{"compound": "TiNi₃", "space_group": "Pmmn", "method": "HSE06", "θ_D from the mean sound velocity [K]": 469.3}
{"compound": "In₃AsS₃", "space_group": "P2₁/m", "method": "r²SCAN", "θ_D from the mean sound velocity [K]": 269.1}